{"compound": "perovskite CaTiO3", "system": "stress-free, space group Pnma, pseudocubic axes a ≤ b ≤ c", "method": "r2SCAN+rVV10", "a-axis length [Å]": 3.802, "b-axis lattice constant [Å]": 3.813, "lattice parameter c [Å]": 3.813, "V per formula unit [Å^3]": 55.25}
{"compound": "Ti-site-substituted SrTiO3 in the perovskite structure (1 Ge per 4 f.u.)", "system": "fully relaxed, P4/m, pseudocubic setting, a ≤ b ≤ c", "method": "DFT (LDA)", "remark": "not checked against measurements", "a-axis length [Å]": 3.825, "b-axis lattice constant [Å]": 3.825, "lattice parameter c [Å]": 3.846, "V per formula unit [Å^3]": 56.25, "average M–X–M angle between connected octahedra [deg]": 173.9}
{"compound": "wurtzite GaN alloyed with Li and Hf at 4.17% and 8.33% of the cation sites, respectively", "system": "unstressed, disorder represented by a single Ga42Hf4Li2N48 quasirandom cell", "method": "DFT (r2SCAN)", "remark": "not checked against measurements", "cell length a [Å]": 3.219, "lattice constant c [Å]": 5.207}
{"compound": "RP-structured Sr4Ti3O10", "system": "(001) film at -0.5% biaxial strain, space group Cmce, the ideal Ruddlesden-Popper cell's axes a ≤ b", "method": "DFT (LDA)", "remark": "not checked against measurements", "a-axis length [Å]": 3.830, "b-axis lattice constant [Å]": 3.830, "lattice parameter c [Å]": 27.871, "V per formula unit [Å^3]": 204.40, "average M–X–M angle between connected octahedra [deg]": 174.9}